Computed values

indium gallium zinc oxide (InGaZnO<sub>4</sub>) (#10), tin dopant on an indium site paired with a lithium dopant on a zinc site (Sn<sub>In</sub>–Li<sub>Zn</sub>), cation-ordered phase, lowest-total-energy configuration at each defect charge / HSEsol (remark: not checked against measurements) / lowest principal value of the elastic dipole (positive if it expands the crystal) (charge 0) -5.4 eV / middle principal value of the elastic dipole (positive if it expands the crystal) (charge 0) -4.8 eV / highest principal value of the elastic dipole (positive if it expands the crystal) (charge 0) -4.1 eV
monoclinic hafnium(IV) oxide (#14), hafnium interstitial (Hf<sub>i</sub>), total magnetization (μB): 0 for q = 0, 1 for q = -1 / r²SCAN (remark: one vibration describes it poorly; the host also self-traps holes; such values missed their lab check) / emission width at 0 K (hole capture at charge -1) 0.38 eV
α-aluminum(III) oxide, aluminum interstitial (Al<sub>i</sub>), charge +2, spin 1/2, about C3 symmetry, nucleus: Al with 3 O at 1.77 Å and 1 Al at 2.25 Å, with the most spin / DD-PBE0 on HSE06 geometries (remark: this charge is never the stable one) / quadrupole coupling eQVzz/h of ²⁷Al -18.1 MHz / net spin on the atom (in its Voronoi cell) 0.349 electrons
amorphous SiO<sub>2</sub> surface model (OH coverage = 4.1 nm⁻²), band of the antisymmetric Si-Cl stretch of Cl bonded to Si (one mode per cell) at the reacting site after the step O-H* + SiHCl3 → O-SiHCl2* + HCl, cell area 1.5 nm² / PBEsol (remark: one small patch, and a learned potential made the glass; the product may have lower forms) / mean length of the stretching bonds 2.041 Å
diamond cubic Si (Fd-3m), Mo migration by the interstitial mechanism, path: the lowest for long-range travel, charge 0 / PBEsol (remark: a change of spin could lower the barrier; the same calculation in r2SCAN missed its lab check) / lowest principal value of the saddle's elastic dipole less the ground state's orientation average (positive if it expands the crystal) 6.0 eV / middle principal value of the saddle's elastic dipole less the ground state's orientation average (positive if it expands the crystal) 9.6 eV / highest principal value of the saddle's elastic dipole less the ground state's orientation average (positive if it expands the crystal) 10.5 eV
amorphous multicomponent oxide with In, Ga and Zn cations in a mole ratio of 4:2:3, O atom (bonded to 1 In, 1 Ga and 1 Zn at 1.84 to 2.20 Å), defect-free, melt-quenched sample 1 / LAK on r2SCAN geometries (remark: such values missed their lab check; a learned potential made the glass) / quadrupole coupling C_Q of ¹⁷O 4.72 MHz
an extra H atom in amorphous Ta4N5, mean over cells / r2SCAN on a learned potential's geometries (remark: a learned potential made the glass) / mean hop length along the easiest endless path 1.6 Å
clean Ru(0001), C atom (bonded to H and 2 C, and to Ru of the surface) of intact adsorbed acetylacetone (enol), θ = 0.99 nm⁻² / RPBE ΔSCF on r2SCAN+rVV10 geometries (remark: its lab check passed, but had no case like this) / core-level C 1s binding energy (from the Fermi level, calibrated to one measured line) 284.42 eV
clean Cu(111), ordered monolayer of the thiol C6H5F9S (R-SH → RS* + ½ H2, R = 1H,1H,2H,2H-perfluorohexyl), 3.64 molecules per square nanometre, with 2 in the computational cell / optB88-vdW on rev-vdW-DF2 geometries (remark: not checked against measurements; without the metal adatoms that real thiolates bind) / reaction energy per molecule (from the uncoated surface and the gas, negative if favourable) -1.79 eV
a-InZnO (In:Zn = 1:1), O atom (bonded to 3 In; to 3 In and 1 Zn without the defect; 2.93 Å from the defect) at interstitial H (charge +1; as a hydroxyl; nearest metals Zn at 2.4 Å, In at 2.5 Å, Zn at 2.6 Å, In at 2.6 Å and In at 2.7 Å) / r²SCAN (remark: not checked against measurements; a learned potential made the glass; without the cell's charged background, about 0.2 eV higher per unit of positive charge; with the core hole its sign may differ) / initial-state O 1s binding-energy shift (relative to its element's mean in the defect-free film) -0.10 eV / initial-state O 1s binding-energy shift (relative to the same atom without the defect) -0.42 eV